Crystal & Case & Method & Remark & Isotropic ¹⁷O hyperfine coupling [MHz] & Principal ¹⁷O hyperfine value (smallest in size) [MHz] & Principal ¹⁷O hyperfine value (middle in size) [MHz] & Principal ¹⁷O hyperfine value (largest in size) [MHz] \\
\hline
amorphous indium gallium zinc oxide with an atomic ratio of In:Ga:Zn = 1:4:1 & O atom (neighbours Ga at 1.90 Å (which has 4 O), Ga at 1.91 Å (3 O), Zn at 2.07 Å (3 O), Zn at 2.20 Å (4 O); 2.7 Å from the defect) at an O vacancy holding one H (charge 0; as H on metal; the missing O was bonded to 1 In, 1 Ga and 2 Zn; nearest metals Zn at 1.7 Å, Zn at 1.9 Å, Ga at 2.2 Å, In at 2.4 Å and Ga at 3.5 Å) & r2SCAN & not checked against measurements; a learned potential made the glass; this form is never the stable one in HSE06 & -81.0 & -70.0 & -70.0 & -103 \\